First-principles data

Calculations on Y4GeAs3 in Pm-3m with DFT (r2SCAN) (remark: metallic, and in good metals electrons carry most of the heat) yield a bulk over shear modulus of 1.66, a longitudinal sound speed of 5.10 km/s, a transverse sound speed of 2.95 km/s, a mean sound speed of 3.27 km/s, a Debye temperature of 334 K and a minimum lattice thermal conductivity of 0.72 W/(m K).
With DFT (r2SCAN), we obtain for Ga2ZnNiY in I-4m2, tetragonal (remark: metallic, and in good metals electrons carry most of the heat) a bulk over shear modulus of 2.73, a longitudinal sound speed of 4.71 km/s, a transverse sound speed of 2.34 km/s, a mean sound speed of 2.62 km/s, a Debye temperature of 304 K and a minimum lattice thermal conductivity of 0.79 W/(m K).
Calculations on Al7Au16Zr6 in Fm-3m, cubic with DFT (r2SCAN) (remark: metallic, and in good metals electrons carry most of the heat) yield a bulk over shear modulus of 2.40, a longitudinal sound speed of 4.20 km/s, a transverse sound speed of 2.17 km/s, a mean sound speed of 2.43 km/s, a Debye temperature of 278 K and a minimum lattice thermal conductivity of 0.70 W/(m K).
Calculations on RhRu4Ta5 in P4/mmm, tetragonal with DFT (r2SCAN) (remark: metallic, and in good metals electrons carry most of the heat) yield a bulk over shear modulus of 3.02, a longitudinal sound speed of 5.01 km/s, a transverse sound speed of 2.40 km/s, a mean sound speed of 2.70 km/s, a Debye temperature of 321 K and a minimum lattice thermal conductivity of 0.87 W/(m K).
With r2SCAN+rVV10, we obtain for La4CoBi2 in I4/mmm (remark: metallic, and in good metals electrons carry most of the heat) a bulk over shear modulus of 1.98, a longitudinal sound speed of 3.48 km/s, a transverse sound speed of 1.91 km/s, a mean sound speed of 2.13 km/s, a Debye temperature of 200 K and a minimum lattice thermal conductivity of 0.41 W/(m K).
With DFT (r2SCAN), we obtain for PtPdCo2Si2 in P4mm, tetragonal (remark: metallic, and in good metals electrons carry most of the heat) a bulk over shear modulus of 3.39, a longitudinal sound speed of 5.29 km/s, a transverse sound speed of 2.44 km/s, a mean sound speed of 2.74 km/s, a Debye temperature of 352 K and a minimum lattice thermal conductivity of 1.0 W/(m K).
With DFT (r2SCAN), we obtain for IrPtAgO6 in P-31c, trigonal (remark: metallic, and in good metals electrons carry most of the heat) a bulk over shear modulus of 2.89, a longitudinal sound speed of 4.08 km/s, a transverse sound speed of 1.98 km/s, a mean sound speed of 2.23 km/s, a Debye temperature of 289 K and a minimum lattice thermal conductivity of 0.85 W/(m K).
Calculations on Fe8RuS8 in Fm-3m with DFT (r2SCAN) yield a bulk over shear modulus of 1.95, a longitudinal sound speed of 5.48 km/s, a transverse sound speed of 3.02 km/s, a mean sound speed of 3.37 km/s, a Debye temperature of 396 K and a minimum lattice thermal conductivity of 1.0 W/(m K).
With r2SCAN+U, we obtain for CrRb3F6 in Fm-3m, cubic a bulk over shear modulus of 4.40, a longitudinal sound speed of 3.70 km/s, a transverse sound speed of 1.54 km/s, a mean sound speed of 1.75 km/s, a Debye temperature of 197 K and a minimum lattice thermal conductivity of 0.54 W/(m K).
Calculations on GaPt9Hf2 in P4/mmm, tetragonal with DFT (r2SCAN) (remark: metallic, and in good metals electrons carry most of the heat) yield a bulk over shear modulus of 2.56, a longitudinal sound speed of 4.39 km/s, a transverse sound speed of 2.23 km/s, a mean sound speed of 2.50 km/s, a Debye temperature of 297 K and a minimum lattice thermal conductivity of 0.78 W/(m K).
With DFT (r2SCAN), we obtain for Fe8NbY3 in R3m, rhombohedral (remark: metallic, and in good metals electrons carry most of the heat) a bulk over shear modulus of 1.75, a longitudinal sound speed of 5.32 km/s, a transverse sound speed of 3.03 km/s, a mean sound speed of 3.37 km/s, a Debye temperature of 399 K and a minimum lattice thermal conductivity of 1.0 W/(m K).
With DFT (r2SCAN), we obtain for Al5Sr3Ba2Ge in P-6m2, hexagonal (remark: metallic, and in good metals electrons carry most of the heat) a bulk over shear modulus of 1.64, a longitudinal sound speed of 4.15 km/s, a transverse sound speed of 2.41 km/s, a mean sound speed of 2.67 km/s, a Debye temperature of 258 K and a minimum lattice thermal conductivity of 0.52 W/(m K).
With DFT (r2SCAN), we obtain for BiRhCa in Pnma, orthorhombic (remark: metallic, and in good metals electrons carry most of the heat) a bulk over shear modulus of 2.95, a longitudinal sound speed of 3.69 km/s, a transverse sound speed of 1.78 km/s, a mean sound speed of 2.00 km/s, a Debye temperature of 209 K and a minimum lattice thermal conductivity of 0.50 W/(m K).
With DFT (r2SCAN), we obtain for TaP3 in Imm2, orthorhombic (remark: metallic, and in good metals electrons carry most of the heat) a bulk over shear modulus of 1.41, a longitudinal sound speed of 6.21 km/s, a transverse sound speed of 3.75 km/s, a mean sound speed of 4.15 km/s, a Debye temperature of 491 K and a minimum lattice thermal conductivity of 1.2 W/(m K).
With DFT (r2SCAN), we obtain for InPd2Ti2Sb in I-42d, tetragonal a bulk over shear modulus of 2.59, a longitudinal sound speed of 5.01 km/s, a transverse sound speed of 2.53 km/s, a mean sound speed of 2.84 km/s, a Debye temperature of 313 K and a minimum lattice thermal conductivity of 0.77 W/(m K).
With DFT (r2SCAN), we obtain for SnZrSi2O7 in C2, monoclinic a bulk over shear modulus of 2.05, a longitudinal sound speed of 6.71 km/s, a transverse sound speed of 3.65 km/s, a mean sound speed of 4.07 km/s, a Debye temperature of 519 K and a minimum lattice thermal conductivity of 1.4 W/(m K).